{"compound": "AlSbF6", "space_group": "C2/m", "method": "DFT-LDA", "remark": "doubtful: it includes the strain energy of another functional's geometry", "ΔH_f [eV atom⁻¹]": -3.06}
{"compound": "Cs2RbIrH6", "space_group": "Fm-3m", "method": "BEEF-vdW", "ΔH_f [eV atom⁻¹]": -0.30}